Calculated properties

Within r2SCAN, an O atom (bonded to 2 In and 1 Ga; to 1 In, 1 Ga and 1 Zn without the defect; 3.81 Å from the defect) at an O vacancy holding two H (charge +2; as one H on metal and a hydroxyl; the missing O was bonded to 2 In and 2 Zn; nearest metals Zn at 1.9 Å, Zn at 2.0 Å, In at 2.3 Å, In at 2.7 Å and Ga at 3.5 Å) in amorphous InGaZnO4 of low density (5.24 g/cm³) (remark: not checked against measurements; a learned potential made the glass; without the cell's charged background, about 0.2 eV higher per unit of positive charge; with the core hole its sign may differ) is found to have an O 1s binding energy shift in the initial-state approximation, relative to the O mean in the pristine film of 0.12 eV and a change in the atom's initial-state O 1s binding energy on introducing the defect of 0.12 eV.